At the r²SCAN+rVV10 level, a Pb adatom on bare TiN(100) (remark: this method missed its lab check on barriers; the program warned about an electronic state) shows a lowest hopping diffusion barrier of 0.607 eV.
According to rev-vdW-DF2//r²SCAN+rVV10, the reaction La* + 3 F* + 3 H2O(g) → La vacancy + La(OH)3(g) + 3 HF(g) at a top La atom (originally bonded to 9 F) on LaF3(0001) (1.33 nm² cell) (remark: r2SCAN+rVV10 missed its lab check on which materials etch) has an overall reaction energy per atom removed of 7.44 eV.
According to ωB97M-V/C-PCM//B3LYP-D4, water-induced Si–O bond rupture in a low-κ organosilicate modeled as a Si(CH₃)F₂-OSiH₃ cluster in aqueous solution (3 further explicit waters, in pure water, associative path) (remark: this method missed its lab check; the change with temperature is unreliable) has a log₁₀(k_TST/s⁻¹) per bond (pure H₂O, 80 °C) of -1.1 and a log₁₀(k_TST/s⁻¹) per bond (pure H₂O, 160 °C) of -0.1.
According to r2SCAN, the Ni_Ga defect in ZB GaAs (neutral, 3 unpaired electrons) has an on-site spring constant k_min of nickel in the most compliant direction of 8.9 eV/Å², an intermediate principal on-site spring constant k_mid of nickel of 9.1 eV/Å² and an on-site IFC of Ni (stiffest axis) of 9.1 eV/Å².
At the TASK level, a V_O–F complex near the interface of Al₂O₃ with In-terminated InP(001) (0.1 Å into the amorphous Al2O3 from interface 1, the upper cation-terminated (001) face of InP against Al2O3) (remark: one site in one model; shallow levels aren't counted; includes a wider rearrangement of the stack) shows a stable charge state at the VBM of InP of 1 e and a stable charge state for the Fermi level at the InP conduction band minimum of 0.00 e.
At the DD-RSH-CAM level, the K_Ga defect in ordered Ga₀.₈₇₅Al₀.₁₂₅As in F4̄3m (an ordered alloy, on the 24g site with 4 As neighbours at a mean 2.46 Å) shows a dNN(K–As) at q = 0 of 2.84 Å, an off-center distance of the K dopant, charge state 0 of 1.19 Å, a dNN(K–As) at q = -1 of 2.84 Å, an off-center distance of the K dopant, charge state -1 of 1.04 Å, a dNN(K–As) at q = -2 of 2.85 Å and an off-center distance of the K dopant, charge state -2 of 0.91 Å.
At the RPBE//rev-vdW-DF2 level, the reaction Hf(CH3)2(Cp)* → Hf(CH3)(Cp)* + CH3* on Hf/N-terminated HfN(100) (remark: the saddle has no imaginary mode on a rigid slab) shows an activation barrier relative to the adsorbed reactant of 0.72 eV.
At the PBEsol ΔSCF on r²SCAN+rVV10 geometries level, a C atom (bonded to 3 H and N; C-N 1.45 Å; one of 8 alike) of intact adsorbed Ta(NMe2)5 on NiSi(010) (clean surface, Pnma indexing, b = shortest axis) (coverage 0.44 per nm²) (remark: its lab check passed, but had no case like this; the thin slab distorts; the surface is metastable, as it has a lower form; at best metastable, as a reacted form is lower; the hole is probably overscreened in this small cell; a charge-transfer final state, so the main line may lie higher) shows an EB(C 1s) (EF = 0, calibrated to one experimental line) of 286.78 eV.